Calculated properties

AM05 gives the (10-10) face of rhombohedral CoNi (R-3m) (5.6 Å film) a calculated band gap of 0.00 eV. EAM (force field) predicts that the (11-20) face of hcp Ag (8.8 Å film) has a surface energy of 0.76 J/m². Experiment gives Ag (Fm-3m) a mean surface energy of 1.13 J/m² (solid-vapor interface).